Calculated properties

thermal ALD of TaN on N-terminated ε-TaN(10-11) from Ta(N(CH3)2)5, then (CH3)3CNH2, doses: 10 Pa for 2 s then 100 Pa for 10 s, with 5 s purges | a mean-field microkinetic model on r2SCAN+rVV10//rev-vdW-DF2 (worse than guessing on published processes) (remark: this model missed its lab check; the model lacks some of a nitride's states, so a lack of growth may be false; the model has no sink for the precursor's carbon, so any that stays limits growth; no growth of TaN, with solid C favoured; that may be false, as this functional puts deposition too far uphill) | net N growth per cycle (200 °C): 0.00 atoms/nm² | net Ta growth per cycle (200 °C): 0.00 atoms/nm² | net N growth per cycle (300 °C): 0.00 atoms/nm² | net Ta growth per cycle (300 °C): 0.00 atoms/nm² | net N growth per cycle (400 °C): 0.00 atoms/nm² | net Ta growth per cycle (400 °C): 0.00 atoms/nm²
wurtzite AlN with 16.7% Zn and 16.7% Ti on the cation sublattice, +2% biaxially strained (0001) film, disorder represented by a single Al32Zn8Ti8N48 SQS, concerted polarization flip through the flat-layered hexagonal structure | DFT-LDA (remark: not checked against measurements) | switching barrier: 166.5 meV per formula unit | energy of the reversed state relative to the start, with the dopants left in place: -2.6 meV per formula unit